Simulation summary

a collision-limit estimate on ωB97M-V//PBE0-D3(BJ) run on gas-phase reaction Co(acac)2 → Co(acac) + acac, acac: acetylacetonato (remark: not checked against measurements) finished: log10 of an upper bound on the high-pressure rate constant in s⁻¹ (200 °C) = -27.6, log10 of an upper bound on the high-pressure rate constant in s⁻¹ (300 °C) = -19.2, log10 of an upper bound on the high-pressure rate constant in s⁻¹ (400 °C) = -13.2
a collision-limit estimate on ωB97M-V//PBE0-D3(BJ) run on the gas-phase reaction Mg(NEtMe)2 → Mg(NEtMe) + NEtMe (remark: not checked against measurements) finished: log10 of an upper bound on the high-pressure rate constant in s⁻¹ (200 °C) = -12.9, log10 of an upper bound on the high-pressure rate constant in s⁻¹ (300 °C) = -7.2, log10 of an upper bound on the high-pressure rate constant in s⁻¹ (400 °C) = -3.2